* rhombohedral Al4CdP4Se (R3m), neutral Al monovacancy (site 4 of 4), 40-atom supercell: DFT (r2SCAN) total spin moment m_s of the cell 1 μB, largest atomic spin magnetic moment 0.168 μB
* monoclinic Fe-Pd-Ni compound Fe4Pd3Ni(010) surface (C2/m), t_film = 6.8 Å: DFT (r2SCAN) work function Φ 4.23 eV